{"compound": "RbSrCaO6I", "space_group": "R3, no. 146", "method": "DFT-HSE06", "remark": "doubtful: it includes the strain energy of another functional's geometry", "energy of mixing ΔE_mix (reference states: RbSr2O6I and RbCa2O6I, both in space group R-3) [meV per atom]": 9.855}